Calculated properties

We ran TASK on a Si dangling bond (backed by two C and one N) with B in place of the Si near the interface of nitrided SiO2 on 4H-SiC(11-20) (0.7 Å into the 4H-SiC from interface 1) (remark: one site in one model; one charge is only metastable; the same calculation in HSE06 missed its lab check) and found that its transition level above valence band of 4H-SiC (0/-1) is 3.28 eV and its transition level above valence band of 4H-SiC (-1/-2) is 3.55 eV.